DFT results

r2SCAN run on beta-gallium oxide in C2/m, titanium–zinc defect pair (TiGa–ZnGa), ground-state structure at each charge state q (remark: not checked against measurements) finished: lowest eigenvalue of the elastic dipole tensor in charge state 0 (positive for lattice expansion) = 5.0 eV, P2 (q = 0), elastic dipole tensor eigenvalue with P1 ≤ P2 ≤ P3 (positive for expansion) = 5.1 eV, largest principal value of the elastic dipole tensor in charge state 0 (positive for lattice expansion) = 6.0 eV
HSE06 run on monoclinic hafnium oxide in P21/c, titanium–lithium defect pair (Ti_Hf–Li_i), ground-state structure at each charge state q (remark: the supercell may bias an open shell's anisotropy; not checked against measurements) finished: lowest eigenvalue of the elastic dipole tensor in charge state 0 (positive for lattice expansion) = -4.3 eV, P2 (q = 0), elastic dipole tensor eigenvalue with P1 ≤ P2 ≤ P3 (positive for expansion) = -2.1 eV, largest principal value of the elastic dipole tensor in charge state 0 (positive for lattice expansion) = 3.3 eV
r2SCAN run on 4H-silicon carbide, nitrogen–nitrogen defect pair (N_i–N_i), ground-state structure at each charge state q (remark: not checked against measurements) finished: lowest principal value of the defect elastic dipole, q = -2, Fermi energy at the valence-band maximum (expansion positive) = 16.3 eV, middle of the three eigenvalues of the elastic dipole P, charge state q = -2, Fermi level pinned at the VBM, P > 0 for expansion = 19.8 eV, elastic dipole tensor, max. principal value (q = -2, EF at VBM, > 0 for expansion) = 46.4 eV
r2SCAN run on bixbyite indium oxide, tin–oxygen defect pair (Sn_In–O_i), ground-state structure at each charge state q (remark: not checked against measurements) finished: lowest principal value of the defect elastic dipole, q = +1, Fermi energy at the valence-band maximum (expansion positive) = 3.2 eV, middle of the three eigenvalues of the elastic dipole P, charge state q = +1, Fermi level pinned at the VBM, P > 0 for expansion = 6.5 eV, elastic dipole tensor, max. principal value (q = +1, EF at VBM, > 0 for expansion) = 11.5 eV
DD-r2SCAN run on baddeleyite (zirconia), gallium–niobium defect pair (GaZr–NbZr), ground-state structure at each charge state q (remark: not checked against measurements) finished: lowest eigenvalue of the elastic dipole tensor in charge state 0 (positive for lattice expansion) = -16.7 eV, P2 (q = 0), elastic dipole tensor eigenvalue with P1 ≤ P2 ≤ P3 (positive for expansion) = -9.9 eV, largest principal value of the elastic dipole tensor in charge state 0 (positive for lattice expansion) = -3.4 eV
HSE06 run on zinc-blende ZnS in F-43m, Ag on Zn's site next to a vacancy of Zn, in its lowest form at each charge (remark: not checked against measurements) finished: lowest principal value of the defect elastic dipole, q = -1, Fermi energy at the valence-band maximum (expansion positive) = -3.6 eV, middle of the three eigenvalues of the elastic dipole P, charge state q = -1, Fermi level pinned at the VBM, P > 0 for expansion = 4.7 eV, elastic dipole tensor, max. principal value (q = -1, EF at VBM, > 0 for expansion) = 5.7 eV
r2SCAN run on wurtzite aluminum nitride in P63mc, lithium–zinc defect pair (LiAl–ZnAl), ground-state structure at each charge state q (remark: the spin is unsure; not checked against measurements) finished: lowest eigenvalue of the elastic dipole tensor in charge state 0 (positive for lattice expansion) = 6.4 eV, P2 (q = 0), elastic dipole tensor eigenvalue with P1 ≤ P2 ≤ P3 (positive for expansion) = 11.1 eV, largest principal value of the elastic dipole tensor in charge state 0 (positive for lattice expansion) = 11.7 eV
DD-r2SCAN run on zinc-blende gallium arsenide, zinc–lithium defect pair (Zn_Ga–Li_i), ground-state structure at each charge state q finished: lowest eigenvalue of the elastic dipole tensor in charge state 0 (positive for lattice expansion) = 3.1 eV, P2 (q = 0), elastic dipole tensor eigenvalue with P1 ≤ P2 ≤ P3 (positive for expansion) = 3.2 eV, largest principal value of the elastic dipole tensor in charge state 0 (positive for lattice expansion) = 3.4 eV